{"compound": "amorphous Si42C10O64 cell representing H-free SiOC with 9 at.% C", "system": "reaction Si-C + HCl → Si-Cl + H-C of one molecule with one Si-C bond, lowest-lying among such bonds considered", "method": "rev-vdW-DF2 on r2SCAN+rVV10 geometries", "remark": "barely checked against measurements; the glass is a bond-switching model; probably about 0.2 eV too low, to judge by coupled cluster on molecules", "E_TS (vs. free gas + empty glass) [eV]": 1.19}